DFT results

Calculations on the (100) surface of NiPt3 in I4/mmm, No. 139 (5.7 Å thick film) with HSE06 yield a computed band-gap energy of 0.0 eV.
Calculations on the (010) surface of Na3Fr2Br5 in C2/m, No. 12 (4.7 Å thick film) with HSE12 yield a computed band-gap energy of 5.3 eV.
With PET-OMat-S (machine-learned potential), we obtain for a neutral W-on-Te antisite defect in a sheet of WSTe (vs. pure elements, 48 atoms/cell) a formation energy E_f of 4.1 eV.
With r2SCAN, we obtain for Al7Mg2Ba3 in R-3m, No. 166 a near-Fermi-level density of states (DOS, window half-width ≈ 0.4 eV) of 0.431 states/eV per atom.